Simulation summary

amorphous GeS2, one Cl2 molecule, at one cell's lowest site, centred 1.41 Å from the nearest atom of the undisturbed glass, closest contact Cl to S 2.76 Å, at rest / r²SCAN+rVV10 (remark: a learned potential made the glass; for the intact gas, which may also react with the glass) / net Bader charge on the molecule: -0.16 e / molecular bond length d: 2.057 Å / maximum atomic displacement of the glass: 3.02 Å / ΔE_strain of the amorphous host: 0.12 eV / host distortion energy retained after the gas is removed: 0.06 eV
GeSe2 with an amorphous structure, one HF molecule, most favorable site in one cell, center to nearest glass atom 3.03 Å before insertion, shortest contact after insertion 2.18 Å for H–Se, no thermal motion / r²SCAN+rVV10 (remark: a learned potential made the glass) / net Bader charge on the molecule: -0.11 e / molecular bond length d: 0.969 Å / maximum atomic displacement of the glass: 0.26 Å / ΔE_strain of the amorphous host: 0.04 eV